DFT results

| compound | space group | system | functional | average volume per atom [Å³/atom] |
|---|---|---|---|---|
| rhombohedral YC$_3$O$_6$H$_3$ | R3m | - | GGA-PBEsol | 9.3 |
| LiInO2 | I41/amd | at 5 GPa | PET-MAD-S 1.6 (machine-learned potential) | 10.4 |
| trigonal CdHgZn$_2$S$_4$ | P3m1 | - | GGA-PBE | 23.3 |
| tetragonal Ge$_3$Sn | P$\bar{4}$m2 | +1.2% uniaxial strain along [110] | TPSS | 26.8 |
| WMoO6 | P21 | +1.6% biaxial strain in the (001) plane | GGA-PBEsol | 13.8 |
| cubic SiGe$_7$ | P$\bar{4}$3m | -0.5% biaxial strain in the (001) plane | GGA-PBE | 23.2 |
| trigonal Fe$_2$Co$_7$Pt | P3m1 | - | EAM (force field) | 11.5 |
| cubic MgPtAgGa | F$\bar{4}$3m | at 4 GPa | GGA-PBE | 16.1 |